Calculated properties

Crystal, System, Method, Remark, Initial-state O 1s core-level binding energy shift relative to the O average in the defect-free film [eV], Initial-state O 1s core-level shift (CLS) from the same atom's binding energy in the pristine structure [eV]
"InGaZnO4 (amorphous, low density, 5.24 g/cm³)", "O atom (bonded to 2 Ga and 1 Zn; 3.15 Å from the defect) at interstitial H (charge -1; as a hydroxyl; nearest metals Zn at 2.4 Å, Zn at 2.4 Å, Ga at 2.6 Å, In at 2.9 Å and In at 3.5 Å)", r2SCAN meta-GGA, "not checked against measurements; a learned potential made the glass; it may ionize in a larger cell; metals trap two of the electrons, and in HSE06 such forms are almost never as stable as charge +1; without the cell's charged background, about 0.2 eV higher per unit of positive charge; with the core hole its sign may differ", 0.54, 0.10